Computed values

Within r2SCAN ΔSCF, a Zn atom (with a share of the trapped electrons; neighbours O at 1.98, 2.01 and 2.08 Å; nearest metal In at 2.71 Å; 1.56 Å from the defect) at an O vacancy (charge 0; the missing O was bonded to 3 In and 1 Zn; nearest metals Zn at 1.6 Å, In at 2.0 Å, In at 2.3 Å, In at 2.5 Å and Zn at 3.0 Å) in amorphous InGaZnO4 (remark: not checked against measurements; a learned potential made the glass) is found to have a core-level Zn 2p binding-energy shift (relative to its element's mean in the defect-free film) of 0.07 eV.